HSE06 ΔSCF on r2SCAN+rVV10 geometries run on α-cristobalite SiO2(101) with 4.9 Q³ silanols/nm², O atom (in BrHOSb; bonded to H and Sb; accepting an H bond from O, donating an H bond to O) of the adsorbed product of the step O-SbBr2* + H2O → O-SbBr(OH)* + HBr (earlier: SbBr3 binds at O-H and loses Br as HBr), adsorbate coverage of 0.61 per nm² (remark: its lab check passed, but had no case like this; the product may have lower forms; less sure, as electrons probably drifted into a level that the hole pulls down) finished: O 1s core-level binding energy (CLBE, from the surface's pre-adsorption vacuum level, aligned to one measured peak) = 537.79 eV, O 1s BE shift from the substrate signal = -0.16 eV
HSE06 ΔSCF on r2SCAN+rVV10 geometries run on hydroxyl-terminated monoclinic HfO2 (-111) (terminal OH: 2.3 nm⁻², bridging OH: 2.3 nm⁻², H2O: 2.3 nm⁻²), surface O atom (bonded to 3 Hf, and to Mg of the adsorbate; 1.8 Å below the adsorbate-free surface's top heavy atom) beside the adsorbed product of the step O-H* + MgCp2 → O-Mg(C5H5)* + CpH, adsorbate coverage of 0.76 per nm² (remark: its lab check passed, but had no case like this; the product may have lower forms) finished: O 1s core-level binding energy (CLBE, from the surface's pre-adsorption vacuum level, aligned to one measured peak) = 534.62 eV, O 1s BE shift from the substrate signal = -0.11 eV
r2SCAN ΔSCF on r2SCAN+rVV10 geometries run on pristine am-Al2O3 surface, surface O atom (bonded to H and 2 Al; donating an H bond to O; 1.3 Å below the adsorbate-free surface's top heavy atom) beside reacted acetylacetone (enol) (split into C5H7O2 (on Al) and H (on O)), adsorbate coverage of 0.90 per nm² (remark: one small patch, and a learned potential made the glass; other products may be lower) finished: O 1s core-level binding energy (CLBE, from the surface's pre-adsorption vacuum level, aligned to one measured peak) = 538.68 eV, O 1s BE shift from the substrate signal = 1.81 eV, initial-state contribution to the O 1s core-level shift relative to the substrate peak = 1.35 eV, final-state term of ΔEB(O 1s) relative to the substrate peak = 0.46 eV
r2SCAN ΔSCF on r2SCAN+rVV10 geometries run on AlN(10-10), with one OH on each top Al and one H on each top N, surface O atom (bonded to Al, and to Si of the adsorbate; level with the adsorbate-free surface's top heavy atom) beside the adsorbed product of the step O-H* + Si2Cl6 → O-Si(SiCl3)Cl2* + HCl (SiCl3 = trichlorosilyl), coverage 1.08 per nm² (remark: its lab check passed, but had no case like this; the surface is metastable, as it has a lower form; the product may have lower forms) finished: O 1s core-level binding energy (CLBE, from the surface's pre-adsorption vacuum level, aligned to one measured peak) = 536.41 eV
PBEsol ΔSCF on r2SCAN+rVV10 geometries run on clean anatase TiO2(101), O atom (in C9H21O3Ti; bonded to C and Ti) of the adsorbed product of the step Ti(OiPr)4 → Ti(OiPr)3* + OiPr*, adsorbate coverage of 0.86 per nm² (remark: its lab check passed, but had no case like this; the product may have lower forms) finished: O 1s core-level binding energy (CLBE, from the surface's pre-adsorption vacuum level, aligned to one measured peak) = 537.34 eV, O 1s BE shift from the substrate signal = 1.67 eV
HSE06 ΔSCF on r2SCAN+rVV10 geometries run on β-phase Ga2O3 (010) facet with a hydroxyl layer of 5.8 terminally bound and 5.8 bridge-bonded OH per nm², O atom (in HOZn; bonded to H and Zn, and to Ga of the surface; accepting an H bond from O) of the adsorbed product of the step O-ZnEt* + H2O → O-Zn(OH)* + C2H6 (earlier: ZnEt2 binds at O-H and loses Et as C2H6), adsorbate coverage of 0.73 per nm² (remark: its lab check passed, but had no case like this; the product may have lower forms) finished: O 1s core-level binding energy (CLBE, from the surface's pre-adsorption vacuum level, aligned to one measured peak) = 537.33 eV, O 1s BE shift from the substrate signal = 1.58 eV
PBEsol ΔSCF on r2SCAN+rVV10 geometries run on Si0.5Ge0.5(100) passivated with OH on the Si end and H on the Ge end of every dimer, switching sides from one dimer to the next in the row, surface O atom (bonded to Si; accepting an H bond from N; 0.1 Å above the adsorbate-free surface's top heavy atom) beside reacted Sn(NMe2)4 (turned into C8H26N4Sn (with H2 from the slab, on Ge)), adsorbate coverage of 0.82 per nm² (remark: its lab check passed, but had no case like this; one random arrangement of the alloy; other products may be lower) finished: O 1s core-level binding energy (CLBE, from the surface's pre-adsorption vacuum level, aligned to one measured peak) = 533.32 eV
PBEsol ΔSCF on r2SCAN+rVV10 geometries run on bare hexagonal La2O3(0001), surface O atom (bonded to H and 3 La; 0.5 Å above the adsorbate-free surface's top heavy atom) beside reacted EtSH (split into C2H5S (on La) and H (on O)), coverage 0.83 per nm² (remark: its lab check passed, but had no case like this; other products may be lower; a little less sure, as it converged slowly) finished: O 1s core-level binding energy (CLBE, from the surface's pre-adsorption vacuum level, aligned to one measured peak) = 536.07 eV
HSE06 ΔSCF on r2SCAN+rVV10 geometries run on hydroxylated (001) face of monoclinic-phase ZrO2 bearing 7.5 bridging OH groups per square nanometer, surface O atom (bonded to 2 Zr, and to Hf of the adsorbate; 0.8 Å below the adsorbate-free surface's top heavy atom; one of 2 alike) beside the adsorbed product of the step O-HfCl3* + H2O → O-HfCl2(OH)* + HCl (earlier: HfCl4 binds at O-H and loses Cl as HCl), adsorbate coverage of 0.93 per nm² (remark: its lab check passed, but had no case like this; the product may have lower forms) finished: O 1s core-level binding energy (CLBE, from the surface's pre-adsorption vacuum level, aligned to one measured peak) = 534.91 eV, O 1s BE shift from the substrate signal = -0.14 eV
r2SCAN ΔSCF on r2SCAN+rVV10 geometries run on bare Ir(111), O atom (in C5O5W; bonded to C; O-C 1.17 Å; one of 2 alike) of the adsorbed product of the step W(CO)6 → W(CO)5* + CO*, coverage 0.98 per nm² (remark: its lab check passed, but had no case like this; the product may have lower forms) finished: O 1s core-level binding energy (CLBE, Fermi-level reference, aligned to one measured peak) = 530.83 eV
r2SCAN ΔSCF on r2SCAN+rVV10 geometries run on bare Cu(110), O atom (in C6H5CoO; bonded to C) of the adsorbed product of the step CoCp(CO)2 → Co(C5H5)(CO)* + CO*, coverage 0.93 per nm² (remark: its lab check passed, but had no case like this; the product may have lower forms) finished: O 1s core-level binding energy (CLBE, Fermi-level reference, aligned to one measured peak) = 531.20 eV
r2SCAN ΔSCF on r2SCAN+rVV10 geometries run on O(2×1)/Mo(110) with threefold-hollow adsorption at θ_O = 0.5, surface O atom (bonded to 3 Mo, and to Hf of the adsorbate; 0.2 Å above the adsorbate-free surface's top heavy atom; one of 2 alike) beside reacted Hf(NEt2)4 (split into C12H30HfN3 (on O) and C4H10N (on Mo)), adsorbate coverage of 0.55 per nm² (remark: its lab check passed, but had no case like this; other products may be lower) finished: O 1s core-level binding energy (CLBE, Fermi-level reference, aligned to one measured peak) = 530.38 eV
r2SCAN ΔSCF on r2SCAN+rVV10 geometries run on bare Ge(100) in the p(2×2) buckled-dimer reconstruction, O atom (bonded to H and C) of intact adsorbed CF3COOH, adsorbate coverage of 0.78 per nm² finished: O 1s core-level binding energy (CLBE, from the surface's pre-adsorption vacuum level, aligned to one measured peak) = 537.44 eV
RPBE ΔSCF on r2SCAN+rVV10 geometries run on pristine Pt(111), O atom (bonded to H and C, and to Pt of the surface) of intact adsorbed EtOH, adsorbate coverage of 0.94 per nm² finished: O 1s core-level binding energy (CLBE, Fermi-level reference, aligned to one measured peak) = 532.26 eV
HSE06 ΔSCF on r2SCAN+rVV10 geometries run on bare zinc-blende ZnS(110), O atom (bonded to H and C, and to Zn of the surface; donating an H bond to S) of intact adsorbed EtOH, adsorbate coverage of 0.82 per nm² (remark: its lab check passed, but had no case like this) finished: O 1s core-level binding energy (CLBE, from the surface's pre-adsorption vacuum level, aligned to one measured peak) = 538.66 eV